Calculated properties

Calculations on the reaction Mo(C6H6)(C6H6·H)* + H2 → MoH(C6H6)(C6H6·H)* + H* (with that H on an atom that held the fragment, and then MoC12H14 leaves to the gas) on amorphous SiO2 with 4.1 OH per nm², carrying the product of O-H* + Mo(C6H6)2 → O-Mo(C6H6)(C6H6·H)* (supercell area 1.45 nm², p_gas = 10 Pa) with transition-state theory on rev-vdW-DF2//r2SCAN+rVV10 (remark: not checked against measurements; a lower path may exist; one patch of a glass that a learned potential made; the precursor's own reaction is doubtful; the slab has a lower form; with estimated vibrations) yield an Arrhenius activation energy referenced to the adsorbed state at 250 °C of 0.69 eV, a log10 of the surface reaction rate constant relative to the adsorbed state, k in s⁻¹, T = 250 °C of 5.1, a log10 of the reverse rate constant in s⁻¹ at 250 °C of 7.3 and a log10 of the fraction of impinging molecules that react at 250 °C of -8.3.
With transition-state theory on rev-vdW-DF2//r2SCAN+rVV10, we obtain for the reaction [C2H5O]* + MoO2Cl2 → Cl* + [C2H5O]MoO2Cl at a full inhibitor layer of ethanol (bound by EtOH + OH* → C2H5O* + H2O; 5.4 per nm²) on amorphous Al2O3 with 7.2 OH per nm² (1.11 nm² cell, gas at 10 Pa) (remark: not checked against measurements; an unconfirmed saddle; one patch of a glass that a learned potential made; the slab has a lower form; with estimated vibrations) an Arrhenius activation energy referenced to the adsorbed state at 400 °C of 0.28 eV, a log10 of the surface reaction rate constant relative to the adsorbed state, k in s⁻¹, T = 400 °C of 11.1, a log10 of the reverse rate constant in s⁻¹ at 400 °C of 11.0 and a log10 of the fraction of impinging molecules that react at 400 °C of -2.3.
With transition-state theory on rev-vdW-DF2//r2SCAN+rVV10, we obtain for the reaction Mo(CO)6 → Mo(CO)5* + CO* at a full inhibitor layer of butylamine (bound by BuNH2 → C4H10N* + ½ H2; 6.1 per nm²), less one molecule per cell, on bare W(110) (1.48 nm² cell, gas at 10 Pa) (remark: not checked against measurements; from a constrained structure, not a true saddle; the inhibitors move aside, over an unknown barrier; the top may be a constrained point on the way into the layer; with estimated vibrations) an Arrhenius activation energy referenced to the adsorbed state at 250 °C of 3.08 eV, a log10 of the surface reaction rate constant relative to the adsorbed state, k in s⁻¹, T = 250 °C of -19.3, a log10 of the reverse rate constant in s⁻¹ at 250 °C of -19.6 and a log10 of the fraction of impinging molecules that react at 250 °C of -33.5.
Calculations on the reaction O-H* + HfCp2Cl2 → O-Hf(C5H5)Cl2* + CpH (HfCp2Cl2 = dichlorobis(cyclopentadienyl)hafnium) at a full inhibitor layer of acetic acid (bound by AcOH + OH* → C2H3O2* + H2O; 6.7 per nm²), less one molecule per cell, on a-HfO2 with an OH site density of 6.7 sites/nm² (supercell area 1.19 nm², p_gas = 10 Pa) with transition-state theory on rev-vdW-DF2//r2SCAN+rVV10 (remark: not checked against measurements; a surface atom is drawn up, over an unknown barrier; from a constrained structure, not a true saddle; one patch of a glass that a learned potential made; the true top may be higher; with estimated vibrations) yield an Arrhenius activation energy referenced to the adsorbed state at 250 °C of 1.62 eV, a log10 of the surface reaction rate constant relative to the adsorbed state, k in s⁻¹, T = 250 °C of -4.0, a log10 of the reverse rate constant in s⁻¹ at 250 °C of -3.7 and a log10 of the fraction of impinging molecules that react at 250 °C of -16.2.
Calculations on the reaction Ru(EtCp)(NC4H4) → C11H12NRu* + H* (by C-H scission; Ru(EtCp)(NC4H4) = (ethylcyclopentadienyl)(pyrrolyl)ruthenium) at a full inhibitor layer of bis(dimethylamino)dimethylsilane (bound by SiMe2(NMe2)2 → SiC6H17N2* + ½ H2; 1.9 per nm²) on clean Ru(0001) surface (supercell area 1.57 nm², p_gas = 10 Pa) with transition-state theory on r2SCAN+rVV10 (remark: not checked against measurements; an unconfirmed saddle; with estimated vibrations) yield an Arrhenius activation energy referenced to the adsorbed state at 250 °C of 1.09 eV, a log10 of the prefactor of the reaction from the adsorbed state in s⁻¹ at 250 °C of 12.6, a log10 of the surface reaction rate constant relative to the adsorbed state, k in s⁻¹, T = 250 °C of 2.1, a log10 of the reverse rate constant in s⁻¹ at 250 °C of 7.4 and a log10 of the fraction of impinging molecules that react at 250 °C of -9.6.
With transition-state theory on rev-vdW-DF2//r2SCAN+rVV10, we obtain for the reaction N-H* + MoO2Cl2 → N-MoO2Cl* + HCl at a full inhibitor layer of methanesulfonic acid (bound by MeSO3H + NH2* → CH3SO3* + NH3; 3.4 per nm²), less one molecule per cell, on a-Si3N4 slab terminated by NH2 (4.3 nm⁻²) and NH (4.3 nm⁻²) (supercell area 1.16 nm², p_gas = 10 Pa) (remark: not checked against measurements; its edge-sharing tetrahedra may be unusually reactive; one patch of a glass that a learned potential made; the slab has a lower form; with estimated vibrations) an Arrhenius activation energy referenced to the adsorbed state at 400 °C of 1.53 eV, a log10 of the surface reaction rate constant relative to the adsorbed state, k in s⁻¹, T = 400 °C of 1.7, a log10 of the reverse rate constant in s⁻¹ at 400 °C of 7.9 and a log10 of the fraction of impinging molecules that react at 400 °C of -9.6.
Calculations on the reaction O-H* + HfCl4 → O-HfCl3* + HCl at a full inhibitor layer of (dimethylamino)trimethylsilane (bound by SiMe3(NMe2) + H* → SiC3H9* + C2H7N; 2.7 per nm²) on Mo native oxide, modeled as a-MoO3 with 4.1 OH/nm² (supercell area 1.46 nm², p_gas = 10 Pa) with transition-state theory on ωB97M-V//r2SCAN+rVV10 (remark: not checked against measurements; a surface atom is drawn up, over an unknown barrier; from a constrained structure, not a true saddle; one patch of a glass that a learned potential made; the products lie above the transition state; with estimated vibrations) yield an Arrhenius activation energy referenced to the adsorbed state at 250 °C of 0.62 eV, a log10 of the surface reaction rate constant relative to the adsorbed state, k in s⁻¹, T = 250 °C of 7.1 and a log10 of the fraction of impinging molecules that react at 250 °C of -1.5.
Calculations on the reaction MoOCl4 → MoOCl3* + Cl* at a full inhibitor layer of bis(dimethylamino)dimethylsilane (bound by SiMe2(NMe2)2 → SiC4H12N* + C2H6N*; 1.1 per nm²) on clean TiN(100) (supercell area 1.78 nm², p_gas = 10 Pa) with transition-state theory on rev-vdW-DF2//r2SCAN+rVV10 (remark: not checked against measurements; with estimated vibrations) yield an Arrhenius activation energy referenced to the adsorbed state at 400 °C of 0.93 eV, a log10 of the surface reaction rate constant relative to the adsorbed state, k in s⁻¹, T = 400 °C of 6.2, a log10 of the reverse rate constant in s⁻¹ at 400 °C of 12.5 and a log10 of the site-normalized forward reaction rate in s⁻¹ at 400 °C, treating the reaction as irreversible of 4.1.
With transition-state theory on rev-vdW-DF2//r2SCAN+rVV10, we obtain for the reaction MoO2Cl2 → MoO2Cl* + Cl* at a full inhibitor layer of butylamine (bound by BuNH2 → C4H10N* + ½ H2; 5.9 per nm²) on clean Mo(110) surface (supercell area 1.54 nm², p_gas = 10 Pa) (remark: not checked against measurements; from a constrained structure, not a true saddle; the adsorbed precursor is ionized, so this holds only at about one per cell; the inhibitors move aside, over an unknown barrier; the rate leaves out the wait in a deeper state, so may be far too fast; the top may be a constrained point on the way into the layer; with estimated vibrations) an Arrhenius activation energy referenced to the adsorbed state at 400 °C of 2.40 eV and a log10 of the surface reaction rate constant relative to the adsorbed state, k in s⁻¹, T = 400 °C of -5.8.